DFT results

LiZnP (F-43m) (+1.5% uniaxial strain along [110]) was studied in PBEsol, where its lowest optical phonon at the zone centre (negative if imaginary) equals 223.5 cm⁻¹, its mean electronic relative permittivity equals 10.06 and its long-wavelength refractive index (mean over directions) equals 3.171.
Within LDA, HfZrVTe6 (P3m1) (+4.5% strain along [1-100], no Poisson relaxation) is found to have a density of states within about 0.2 eV of the Fermi level of 0.524 states/eV per atom, a spin polarisation near the Fermi level of 42.15 % and a largest spin moment on one atom of 1.300 μB.
CoAgCu2 (C2/m) (ε_biax = +3% in the (001) plane, all other strains zero) was studied in LDA, where its net magnetic moment equals 0.40 μB/atom.
ordered Li0.25Na1.75O (C2/m) was studied in PBEsol (remark: without LO-TO splitting), where its highest zone-center phonon frequency equals 793 cm-1.